Computed values

- the reaction SiHCl3* → SiHCl2* + Cl* on Si-terminated PtSi(011) (axes b < a < c) precovered with 3.8 CH2CHCH2 per nm², 1.58 nm² cell: optB88-vdW//rev-vdW-DF2 (remark: the same calculation in rev-vdW-DF2 missed its lab check on clean surfaces' barriers; the barrier may be too high, as the path starts above the reactants' lowest state; the layer rearranges into a higher form than its reference, and a lower one may exist; DFT didn't follow the whole path) activation energy (E$_{a}$) relative to the adsorbed reactant state 1.40 eV, reverse activation energy relative to the separately adsorbed products 2.45 eV, transition-state energy relative to the gas-phase reactant 0.80 eV
- amorphous In$_{2}$O$_{3}$ (a-In$_{2}$O$_{3}$), In atom (bonded to 5 O; to 6 O without the defect; 2.68 Å from the defect) at an O vacancy (charge +2; the missing O was bonded to 4 In; nearest metals In at 2.1 Å, In at 2.3 Å, In at 2.6 Å, In at 2.7 Å and In at 3.3 Å): LAK on r²SCAN geometries (remark: such values missed their lab check, which had only other elements; a learned potential made the glass) quadrupole coupling constant C_Q of ¹¹⁵In 210 MHz
- gas-phase dissociation Sb(SMe)3 → Sb(SMe)2 + SMe: PBE0-D3(BJ)//ωB97X-D3(BJ) (remark: not checked against measurements) bond dissociation energy at 0 K 2.43 eV
- dissociation of adsorbed Mo(CH$_{2}$CHCH$_{2}$)$_{4}$ into adsorbed Mo(CH$_{2}$CHCH$_{2}$)$_{3}$(CH$_{2}$CHCH) and H on NH-precovered Mo(110) (9.1 NH per nm²), slab area 1.75 × 10⁻¹⁴ cm² per cell: rev-vdW-DF2 (remark: this method missed its lab check on clean surfaces' barriers; the layer rearranges into a higher form than its reference, and a lower one may exist; the layer has a lower arrangement that the search missed; a lower path may have been missed) activation energy (E$_{a}$) relative to the adsorbed reactant state 0.91 eV
- interstitial Cl in amorphous Ga-Zn-O with an Ga/Zn atomic ratio of 1/1, relative to ½Cl$_{2}$ with E$_{F}$ at the conduction band minimum, for a site whose q = -1 configuration is chloride, Cl bridging two Zn atoms at 2.39 and 2.41 Å: HSE06 (remark: a learned potential made the glass; not checked against measurements; one site in one model) defect formation energy, q = -1 -1.71 eV
- interstitial H in amorphous In-Nb oxide (In:Nb = 5:1), charge +1, as a hydroxyl whose O is bonded to Nb at 2.17 Å, In at 2.40 Å, with the next O 2.29 Å from H: r2SCAN (remark: a learned potential made the glass; this method's wavenumbers just missed their lab check) harmonic ν(O-H) 3734 1/cm, d_O-H 0.967 Å, Q$_{B}$(H) 0.57 e
- reaction IrCp(CO)2* → Ir(CO)2* + (Cp)* on Ir(111) precovered with 5.6 NH per nm², slab area 1.61 × 10⁻¹⁴ cm² per cell: harmonic transition-state theory on r²SCAN+rVV10//rev-vdW-DF2 (remark: the same calculation in rev-vdW-DF2 missed its lab check on clean surfaces' barriers; the layer rearranges into a lower form than its reference; the layer has a lower arrangement that the search missed; the barrier may be too high, as the path starts above the reactants' lowest state; counts from the reactant's rearranged layer; the top may be too high, as its layer is in a higher form than the reactant's; the search may have missed a lower arrangement of the layer; no saddle was found on the path; may be too fast, as any rise to the separated fragments isn't counted) log10 k$_{fwd}$ (s⁻¹) at 200 °C -16.0, log10 k$_{fwd}$ (s⁻¹) at 300 °C -10.5, log10 k$_{fwd}$ (s⁻¹) at 400 °C -6.7
- O vacancy with added H and F near the interface of Si4O5N2 on Si(001), 0.3 Å from interface 1 on the amorphous Si$_{4}$O$_{5}$N$_{2}$ side: HSE06 (remark: one site in one model; shallow levels aren't counted; its depth differs with its charge) stable charge state throughout the Si band gap 0.00 e
- interstitial Ir in organosilicate glass (SiCOH) with CH$_{2}$ making up a quarter of the inter-silicon bridges, in the +1 charge state, mean over the most stable site of each cell: r2SCAN (remark: the glass is a bond-switching model) net atomic charge of Ir from Bader analysis -0.57 e, total spin moment of the cell 0.0 μB
- α-cristobalite SiO$_{2}$(101) surface with 4.9 single silanol groups per nm², gain peak (mostly the Se-H stretch of SeH bonded to Hf) in the infrared difference spectrum (after less before, reacting groups only, field normal to the surface, 20 cm-1 line width) of the step O-HfCl3* + H2Se → O-HfCl2(SeH)* + HCl (earlier: HfCl4 binds at O-H and loses Cl as HCl), computational cell 1.6 nm² in area: r²SCAN+rVV10 (remark: not checked against measurements; the product may have lower forms) increase in infrared intensity per cell (equivalent single line of the same height) 2.4 km/mol
- Co(CO)$_{3}$(NO)* ⟶ Co(CO)$_{3}$* + NO* on Co/Si-terminated CoSi(100) with an I areal density of 4.3 atoms per nm², slab area 1.17 × 10⁻¹⁴ cm² per cell: optB88-vdW//rev-vdW-DF2 (remark: the same calculation in rev-vdW-DF2 missed its lab check on clean surfaces' barriers; any barrier to entering the layer is left out) transition-state energy relative to the gas-phase reactant -1.26 eV
- Ru(0001) with 1 ML of H in fcc sites, C atom (in a molecule with no bond to the surface; bonded to N and 2 C; C-N 1.38 Å, C-C 1.40 to 1.41 Å) of intact adsorbed benzotriazole, at a coverage of 0.99/nm²: r²SCAN ΔSCF on r²SCAN+rVV10 geometries (remark: its lab check passed, but had no case like this; a charge-transfer final state, so the main line may lie higher) BE(C 1s) relative to the Fermi edge with single-line experimental calibration 285.04 eV